First-principles data

When Ba₂HgS₂Br₂ [C2/m] is calculated with SevenNet-0 (machine-learned potential), the θD^el is 91.43 K.

We ran r2SCAN0 on K₂BaMo₂O₈ [R3̄m] (+2% uniaxial strain along [1-100]) and found that its calculated band gap is 7.05 eV.

We ran PBEsol on Na₂NiZnO₄ [P2/m] (-1.2% uniaxial strain along [100]) and found that its volume per atom is 10.0 Å3/atom.

We ran vdW-DF3-opt1 on AsPO2F6 [P-1] (at 4 GPa) and found that its calculated band gap is 4.98 eV.